Simulation summary

We ran rev-vdW-DF2//r²SCAN+rVV10 on the reaction SnH4(g) → SnH3* + H* (dissociative adsorption; SnH3 goes to the Si adatom and H to the Si rest atom) at an adatom and the nearest rest atom (bare Si and bare Si) on clean silicon (111) surface with a 2×2 array of adatoms (lateral cell area of 1.54 nm²) (remark: not checked against measurements) and found that its E_ads before reaction (negative = bound) is -0.29 eV and its energy change from the separated reactants to the product, at the best site located is -2.03 eV.